Calculated properties

[r²SCAN on HSE06 geometries] C (space group Fd-3m), vacancy of C next to interstitial H, charge -2, spin 1/2, about Cs symmetry, nucleus: C with 4 C at 1.48 to 1.55 Å, 1.48 Å from the atom with the most spin, mean of 2 alike, the lower in isotropic coupling's size of 2 such (remark: in a test radical the isotropic part was over 25% off the all-electron value): ¹³C Fermi contact term a = -14.7 MHz, ¹³C anisotropic hyperfine parameter b (A∥ = a + 2b) = 0.94 MHz
[HSE] zinc-blende silicon carbide, carbon divacancy (V_C–V_C), 3C polytype, charge +1, spin 1/2, about Cs symmetry, nucleus: C with 4 Si at 1.87 to 1.90 Å, 1.87 Å from the atom with the most spin, mean of 2 alike, the lower in isotropic coupling's size of 2 such: ¹³C Fermi contact term a = 11.3 MHz, ¹³C anisotropic hyperfine parameter b (A∥ = a + 2b) = 2.11 MHz, local spin population from Voronoi analysis = 0.020 electrons, s-projected spin magnetization within the atom's PAW sphere = 0.002 electrons, p contribution to the site's PAW-sphere spin magnetisation = 0.009 electrons
[PBEsol on HSE06 geometries] alpha-Al2O3 (space group R-3c), C on O's site, charge 0, spin 1, about C2 symmetry, nucleus: C with 4 Al at 1.94 to 2.09 Å, part of the defect and with the most spin: ¹³C Fermi contact term a = 27.8 MHz, ¹³C anisotropic hyperfine parameter b (A∥ = a + 2b) = -32.3 MHz, local spin population from Voronoi analysis = 1.352 electrons
[PBEsol on HSE06 geometries] diamond cubic silicon (space group Fd-3m, no. 227), carbon in an interstitial position neighboring platinum on a lattice site (C_i–Pt_Si), charge -1, spin 1/2, about Cs symmetry, nucleus: C with 3 Si at 1.81 to 1.87 Å, part of the defect and with the most spin (remark: another electronic state than HSE06's): ¹³C Fermi contact term a = 1.30 MHz, ¹³C anisotropic hyperfine parameter b (A∥ = a + 2b) = 0.08 MHz, local spin population from Voronoi analysis = 0.030 electrons